{"compound": "GaN(10-10), with one F on each top Ga and one H on each top N", "system": "surface Ga atom (bonded to 3 N, and to Cl of the adsorbate; 1.6 Å below the adsorbate-free surface's top heavy atom) beside reacted SiMe3Cl (split into C3H9FSi (with F from the slab, with no bond to the surface) and Cl (on Ga)), coverage 1.01 per nm²", "method": "PBEsol ΔSCF on r2SCAN+rVV10 geometries", "remark": "its lab check passed, but had no case like this; its calibration, in a metal, may not carry over; other products may be lower", "core-level Ga 2p3/2 binding energy (from the vacuum level of the adsorbate-free surface, calibrated to one measured line) [eV]": 1123.75}
{"compound": "pristine (010) facet of β-phase Ga2O3", "system": "surface Ga atom (bonded to 3 O, and to C of the adsorbate; 0.1 Å above the adsorbate-free surface's top heavy atom) beside reacted AlMe2Cl (split into CH3AlCl (on Ga and O) and CH3 (on Ga)), θ = 0.73 nm⁻²", "method": "HSE06 ΔSCF on r2SCAN+rVV10 geometries", "remark": "its lab check passed, but had no case like this; the surface is metastable, as it has a lower form; its calibration, in a metal, may not carry over; other products may be lower", "core-level Ga 2p3/2 binding energy (from the vacuum level of the adsorbate-free surface, calibrated to one measured line) [eV]": 1122.89}